Simulation summary

formula; system; method; remark; result
t-phase ZrO2 (P42/nmc) doped with 3.12% Y (cation-site basis) and 1.56% F (anion-site basis); σ = 0, single SQS configuration, Zr31YO63F; r²SCAN+rVV10; not checked against measurements; calculated band gap (counting any defect levels) 4.58 eV
La/Nb co-doped orthorhombic Pbcn HfO2 with 6.25% La and 6.25% Nb on the cation sites; σ = 0, single SQS configuration, Hf28La2Nb2O64; HSE06 on r²SCAN+rVV10 geometries; not checked against measurements; calculated band gap (counting any defect levels) 5.06 eV
monoclinic (P21/c) Hf0.5Zr0.5O2 with Ta on 3.12% of the cation sites and N on 1.56% of the anion sites; stress-free, one quasi-random Zr16Hf15TaO63N cell; HSE06 on r²SCAN+rVV10 geometries; not checked against measurements; calculated band gap (counting any defect levels) 4.98 eV
5-layer stack of WSe2 in AbA CaC BcB CbC BcB stacking; sites labeled bottom to top, uppercase for anions and lowercase for cations; HSE06 on r²SCAN+rVV10 geometries; not checked against measurements; calculated band gap 1.61 eV
tetragonal P42/nmc HfO2 with Ce substituting 6.25% of the cations; film constrained in plane to the (111) net of the polar phase, biaxially strained by 0%, own lowest-energy orientation, alloy modeled by one Hf30Ce2O64 SQS; HSE06 on r²SCAN+rVV10 geometries; not checked against measurements; calculated band gap (counting any defect levels) 4.27 eV
Hf0.5Zr0.5O2:Ti (Pca2₁, Ti on 18.8% of cation sites); zero external stress, single Hf13Zr13Ti6O64 SQS cell, concerted ferroelectric switching by O migration across the cation layers via Pbcm; HSE06 on r²SCAN+rVV10 geometries; -; calculated band gap (at the transition state) 4.46 eV
AlN (wurtzite), Ca content 4.17% and Ti content 4.17% of cation sites; σ = 0, single SQS configuration, Al44Ca2Ti2N48; hybrid DFT (HSE06); this method missed its lab check; calculated band gap (counting any defect levels) 4.19 eV
perovskite-structured SrTiO3; I4cm phase under (001) epitaxial strain to match CaRuO3; HSE06 on r²SCAN+rVV10 geometries; not checked against measurements; calculated band gap 3.71 eV
zinc blende GaN with B on 8.33% of the cation sites; stress-free, one quasi-random Ga44B4N48 cell; DFT (r2SCAN); the same calculation in HSE06 missed its lab check; calculated band gap (counting any defect levels) 2.40 eV
antipolar orthorhombic (Pbca) HfO2 with Zr on 25% of the cation sites, with the dopants filling adjacent cation planes in turn, normal to the polar phase's c axis; stress-free, Hf24Zr8O64 cell; DFT (r2SCAN); -; calculated band gap (counting any defect levels) 4.55 eV
m-Hf0.5Zr0.5O2 (space group P21/c) with substitutional Gd at 6.25% and Ti at 3.12% of cation sites plus charge-compensating vacancies at 1.56% of O sites; σ = 0, single SQS configuration, Zr15Hf14Gd2TiO63; HSE06 on r²SCAN+rVV10 geometries; "not checked against measurements; 4f levels left out"; calculated band gap (counting any defect levels) 4.35 eV
vacancy-compensated Gd-doped Pca2₁ HfO2, Gd on 6.25% of cation sites and vacancies on 1.56% of O sites; (001) film, equibiaxial strain +1%, one SQS realization, cell contents Hf30Gd2O63; DFT (r2SCAN); "not checked against measurements; 4f levels left out"; calculated band gap (counting any defect levels) 3.89 eV
wurtzite GaN with Mg on 4.17% of the cation sites and Zr on 4.17% of the cation sites; stress-free, one quasi-random Ga44Mg2Zr2N48 cell; DFT (r2SCAN); the same calculation in HSE06 missed its lab check; calculated band gap (counting any defect levels) 2.38 eV
ZrO2:(Ga,F) in the polar Pca2₁ phase, 3.12% cation-site Ga and 1.56% anion-site F; σ = 0, single SQS configuration, Zr31GaO63F; HSE06 on r²SCAN+rVV10 geometries; not checked against measurements; calculated band gap (counting any defect levels) 5.56 eV
orthorhombic antipolar polymorph of HfO2 with Pbca symmetry; epitaxial constraint: polar phase (011), biaxial strain 0%, orientation chosen by lowest energy for this phase; HSE06 on r²SCAN+rVV10 geometries; not checked against measurements; calculated band gap 6.06 eV
stack of α-In2Se3 (fourfold side down), α-In2Se3 (fourfold side down) and α-In2Se3 (fourfold side up) (bottom to top) in AbBcA CaAbC BaCcB stacking; sites labeled bottom to top, uppercase for anions and lowercase for cations; HSE06 on r²SCAN+rVV10 geometries; "not checked against measurements; rough, as the gap is nearly or fully closed"; calculated band gap 0.14 eV
wurtzite Al0.83Sc0.17N doped with 8.33% In on the cation sites; σ = 0, single SQS configuration, Al36Sc8In4N48; HSE06 on r²SCAN+rVV10 geometries; this method missed its lab check; calculated band gap (counting any defect levels) 4.50 eV
wurtzite GaN doped with 4.17% In on the cation sites; σ = 0, single SQS configuration, Ga46In2N48; hybrid DFT (HSE06); this method missed its lab check; calculated band gap (counting any defect levels) 3.06 eV
antipolar o-Hf0.5Zr0.5O2 (Pbca) with 6.25% Y cation substitution compensated by 1.56% vacancies on the O sublattice; film constrained in plane to the (111) net of the polar phase, biaxially strained by -3%, own lowest-energy orientation, alloy modeled by one Hf15Zr15Y2O63 SQS; DFT (LDA); not checked against measurements; calculated band gap (counting any defect levels) 3.29 eV
33.3 cation% Sc-doped layered hexagonal AlN (buckling suppressed, dopants filling complete columns parallel to c); no applied stress or strain, modeled with an Al32Sc16N48 cell; r²SCAN+rVV10; the same calculation in HSE06 missed its lab check; calculated band gap (counting any defect levels) 1.74 eV
zinc-blende-type ZnO alloyed with Be at a cation fraction of 50%; σ = 0, single SQS configuration, Zn24Be24O48; HSE06 on r²SCAN+rVV10 geometries; this method missed its lab check; calculated band gap (counting any defect levels) 4.26 eV
perovskite LaScO3; (110) film at +2% biaxial strain, space group Pnma; r²SCAN+rVV10; not checked against measurements; calculated band gap 4.54 eV
rutile TiO2 with 2 Al for Ti and 1 O vacancy in 8 formula units; lowest arrangement found, (100) film at +1% biaxial strain, space group P1; DFT (LDA); not checked against measurements; calculated band gap 2.15 eV
rocksalt MgO with 4 Mg replaced by Be in a supercell of 16 formula units; lowest arrangement found, stress-free, space group Pmn21; DFT (LDA); not checked against measurements; calculated band gap 4.92 eV
bilayer of WSSe (Se-W-S from the bottom) on MoSSe (Se-Mo-S from the bottom) in AbA CaC stacking; stacking order: bottom → top, anions: uppercase, in-plane lattices: strained to match; HSE06 on r²SCAN+rVV10 geometries; not checked against measurements; calculated band gap 1.10 eV
vacancy-compensated Cd-doped Pca2₁ Hf0.5Zr0.5O2, Cd on 6.25% of cation sites and vacancies on 3.12% of O sites; σ = 0, single SQS configuration, Hf15Zr15Cd2O62; DFT-PBEsol; not checked against measurements; calculated band gap (counting any defect levels) 3.16 eV
HfO2:Ti (Pca2₁, Ti on 6.25% of cation sites); film constrained in plane to the (001) net of the polar phase, biaxially strained by -1%, own lowest-energy orientation, alloy modeled by one Hf30Ti2O64 SQS; DFT (r2SCAN); not checked against measurements; calculated band gap (counting any defect levels) 3.39 eV
a parallel bilayer of SnS2 on GaSe in AbbA BcA stacking; sites lettered from the bottom, anions in capitals, strained to a common lattice; HSE06 on r²SCAN+rVV10 geometries; not checked against measurements; calculated band gap 1.35 eV
rutile-phase TiO2 containing 2 La and 1 Mo in place of Ti atoms per 8 formula units; space group P1, fully optimized lattice, most stable atomic arrangement found; DD-PBE0 on r²SCAN+rVV10 geometries; "not checked against measurements; the rutile cell is partly reconstructed"; calculated band gap 4.01 eV
perovskite BaTiO3 with 3 Ti replaced by Hf in a supercell of 8 formula units; SQS, no configurational averaging, zero stress, space group: Cm; DD-PBE0 on r²SCAN+rVV10 geometries; not checked against measurements; calculated band gap 4.31 eV
vacancy-compensated Yb-doped Pca2₁ HfO2, Yb on 12.5% of cation sites and vacancies on 3.12% of O sites; zero external stress, single Hf28Yb4O62 SQS cell, concerted ferroelectric switching by O migration across the cation layers via Pbcm; HSE06 on r²SCAN+rVV10 geometries; 4f levels left out; calculated band gap (at the transition state) 4.90 eV
180° domain wall on the (110) plane in tetragonal KNbO3; under -1% biaxial strain in the plane normal to the polar axis; HSE06 on r²SCAN+rVV10 geometries; not checked against measurements; "calculated band gap (of a single domain, on the supercell's k-mesh) 3.01 eV; calculated band gap (with the walls, on the supercell's k-mesh) 3.00 eV; valence band edge relative to a single domain's 0.00 eV; conduction band edge relative to a single domain's -0.01 eV"